Computed values

At the DFT-r2SCAN level, Bi migration by the interstitial mechanism in Ta4N5 (space group I4/m) shows a Bader atomic charge of bismuth in the transition-state configuration of 1.64 e, a Bi magnetic moment at the saddle point of 0.01 Bohr magnetons, a relaxation volume ΔV_rel at the transition state of 28.8 Å^3 and a shortest Bi-N interatomic distance at the saddle point of 2.13 angstrom.
At the DFT-r2SCAN level, Bi migration by the vacancy mechanism in Mo (space group Im-3m) (on Mo's site, paired with a vacancy of Mo) shows a Bader charge of Bi in the lowest-energy configuration of -0.33 e, a Bi magnetic moment in the lowest-energy configuration of 0 Bohr magnetons, a ground-state relaxation volume of 0.6 Å^3 and a minimum Bi-Mo distance in the ground state of 2.76 angstrom.
According to DFT-r2SCAN, Bi diffusion by exchange with a vacancy in vanadium nitride (space group P-6m2) (substituting for V, as a complex with a vacant V site) (remark: a structure wasn't relaxed in its final electronic state) has a Bader charge of Bi in the lowest-energy configuration of 1.41 e, a Bi magnetic moment in the lowest-energy configuration of 0 Bohr magnetons, a ground-state relaxation volume of 10.6 Å^3, a minimum Bi-N distance in the ground state of 2.18 angstrom and a minimum Bi-V distance in the ground state of 2.80 angstrom.
According to DFT-r2SCAN, interstitial Bi in amorphous Ta4N (starting positions at the largest voids, after relaxation, mean over sites) (remark: a learned potential made the glass) has a QB(Bi) at the TS of the lowest-Ea hop of -0.76 e, a Bader volume of Bi at the saddle point of the lowest-barrier hop of 24.8 Å^3, a μ(Bi) at the saddle point, lowest-barrier hop of 0 Bohr magnetons and a shortest interatomic distance to Bi at the saddle point of the minimum-barrier jump of 2.66 angstrom.
According to DFT-r2SCAN, an extra Bi atom in amorphous Ni55W45 (relaxed from the largest voids, mean over sites) (remark: a learned potential made the glass) has a QB(Bi) at the TS of the lowest-Ea hop of 0.07 e, a Bader volume of Bi at the saddle point of the lowest-barrier hop of 18.8 Å^3, a μ(Bi) at the saddle point, lowest-barrier hop of 0 Bohr magnetons and a shortest interatomic distance to Bi at the saddle point of the minimum-barrier jump of 2.43 angstrom.
At the DFT-r2SCAN level, Bi diffusion by exchange with a vacancy in niobium (space group Im-3m) (substituting for Nb, as a complex with a vacant Nb site) shows a Bader charge of Bi in the lowest-energy configuration of -0.90 e, a Bi magnetic moment in the lowest-energy configuration of 0 Bohr magnetons, a ground-state relaxation volume of -2.1 Å^3 and a minimum Bi-Nb distance in the ground state of 2.95 angstrom.
According to DFT-r2SCAN, Bi on W's site in W2N (space group I41/amd) has a QTAIM atomic charge q(Bi) of 0.44 e, a magnetic moment on the Bi atom of 0 Bohr magnetons, a defect relaxation volume of 11.6 Å^3, a d_min(Bi-N) of 2.39 angstrom and a d_min(Bi-W) of 2.79 angstrom.